{"compound": "orthorhombic LaNaO6SrZn3", "space_group": "Pna21, orthorhombic", "method": "Boltzmann equation in r²SCAN", "ratio of coherence conductivity κ_c to total lattice thermal conductivity κ_L at 300 K (BTE with the r2SCAN functional) [%]": 27.63, "ratio of κ_L in the most conductive direction to that in the least conductive at 300 K (Boltzmann transport, r²SCAN)": 1.32, "κ_lat along the lowest-conductivity axis (T = 300 K, BTE, r²SCAN) [W m-1 K-1]": 1.91, "mean phonon Γ/ω (r2SCAN, 300 K) [%]": 4.3, "r²SCAN-calculated mean κ_ph at 300 K [W m-1 K-1]": 2.19}
{"compound": "monoclinic Cs5P3Sn", "space_group": "P21/c, monoclinic", "method": "Boltzmann equation in r²SCAN", "ratio of coherence conductivity κ_c to total lattice thermal conductivity κ_L at 300 K (BTE with the r2SCAN functional) [%]": 46.00, "ratio of κ_L in the most conductive direction to that in the least conductive at 300 K (Boltzmann transport, r²SCAN)": 1.08, "κ_lat along the lowest-conductivity axis (T = 300 K, BTE, r²SCAN) [W m-1 K-1]": 0.27, "average relative linewidth ⟨Γ/ω⟩ at 300 K from the r2SCAN phonon Boltzmann equation [%]": 4.80, "r²SCAN-calculated mean κ_ph at 300 K [W m-1 K-1]": 0.28}
{"compound": "triclinic ordered Sn0.1Ge0.5Si0.4", "space_group": "P1, triclinic", "method": "Boltzmann equation in r²SCAN", "ratio of coherence conductivity κ_c to total lattice thermal conductivity κ_L at 300 K (BTE with the r2SCAN functional) [%]": 0.22, "ratio of κ_L in the most conductive direction to that in the least conductive at 300 K (Boltzmann transport, r²SCAN)": 1.05, "κ_lat along the lowest-conductivity axis (T = 300 K, BTE, r²SCAN) [W m-1 K-1]": 25.36, "average relative linewidth ⟨Γ/ω⟩ at 300 K from the r2SCAN phonon Boltzmann equation [%]": 0.38, "r²SCAN-calculated mean κ_ph at 300 K [W m-1 K-1]": 25.9}
{"compound": "α-MoO3", "method": "Boltzmann equation in r²SCAN+rVV10", "ratio of coherence conductivity κ_c to total lattice thermal conductivity κ_L at 300 K (BTE with the r2SCAN functional) [%]": 3.62, "ratio of κ_L in the most conductive direction to that in the least conductive at 300 K (Boltzmann transport, r²SCAN)": 5.36, "κ_lat along the lowest-conductivity axis (T = 300 K, BTE, r²SCAN) [W m-1 K-1]": 2.29, "average relative linewidth ⟨Γ/ω⟩ at 300 K from the r2SCAN phonon Boltzmann equation [%]": 1.98, "BTE-calculated mean phonon thermal conductivity κ_ph at 300 K using the r²SCAN functional [W m-1 K-1]": 8.14, "average lattice thermal conductivity at 300 K for a grain size of 20 nm (r2SCAN+rVV10) [W m-1 K-1]": 4.4}
{"compound": "monoclinic InSSb", "space_group": "C2/m, monoclinic", "method": "Boltzmann equation in r²SCAN+rVV10", "ratio of coherence conductivity κ_c to total lattice thermal conductivity κ_L at 300 K (BTE with the r2SCAN functional) [%]": 1.00, "ratio of κ_L in the most conductive direction to that in the least conductive at 300 K (Boltzmann transport, r²SCAN)": 7.59, "κ_lat along the lowest-conductivity axis (T = 300 K, BTE, r²SCAN) [W m-1 K-1]": 1.29, "average relative linewidth ⟨Γ/ω⟩ at 300 K from the r2SCAN phonon Boltzmann equation [%]": 1.30, "BTE-calculated mean phonon thermal conductivity κ_ph at 300 K using the r²SCAN functional [W m-1 K-1]": 4.62}
{"compound": "hexagonal AgCuGa2O4", "space_group": "P-6m2, hexagonal", "method": "Boltzmann equation in r²SCAN", "ratio of coherence conductivity κ_c to total lattice thermal conductivity κ_L at 300 K (BTE with the r2SCAN functional) [%]": 1.23, "ratio of κ_L in the most conductive direction to that in the least conductive at 300 K (Boltzmann transport, r²SCAN)": 1.41, "κ_lat along the lowest-conductivity axis (T = 300 K, BTE, r²SCAN) [W m-1 K-1]": 19.74, "average relative linewidth ⟨Γ/ω⟩ at 300 K from the r2SCAN phonon Boltzmann equation [%]": 1.62, "BTE-calculated mean phonon thermal conductivity κ_ph at 300 K using the r²SCAN functional [W m-1 K-1]": 22.46, "direction-averaged κ_L (r2SCAN, 300 K, 50 nm grains) [W m-1 K-1]": 10.3}
{"compound": "trigonal O9Ta2Zn4", "space_group": "P-3c1, trigonal", "method": "Boltzmann equation in r²SCAN", "ratio of coherence conductivity κ_c to total lattice thermal conductivity κ_L at 300 K (BTE with the r2SCAN functional) [%]": 22.86, "ratio of κ_L in the most conductive direction to that in the least conductive at 300 K (Boltzmann transport, r²SCAN)": 1.09, "r2SCAN phonon thermal conductivity κ_ph in the direction of poorest heat conduction at 300 K [W m-1 K-1]": 2.80, "average relative linewidth ⟨Γ/ω⟩ at 300 K from the r2SCAN phonon Boltzmann equation [%]": 4.45, "BTE-calculated mean phonon thermal conductivity κ_ph at 300 K using the r²SCAN functional [W m-1 K-1]": 2.92}
{"compound": "orthorhombic GeMgN2", "space_group": "Pca21, orthorhombic", "method": "Boltzmann equation in r²SCAN+rVV10", "ratio of coherence conductivity κ_c to total lattice thermal conductivity κ_L at 300 K (BTE with the r2SCAN functional) [%]": 0.87, "ratio of κ_L in the most conductive direction to that in the least conductive at 300 K (Boltzmann transport, r²SCAN)": 1.09, "lattice thermal conductivity along the least conductive direction at 300 K (dispersion-corrected r2SCAN) [W m-1 K-1]": 45.2, "average relative linewidth ⟨Γ/ω⟩ at 300 K from the r2SCAN phonon Boltzmann equation [%]": 0.39, "BTE-calculated mean phonon thermal conductivity κ_ph at 300 K using the r²SCAN functional [W m-1 K-1]": 47.83}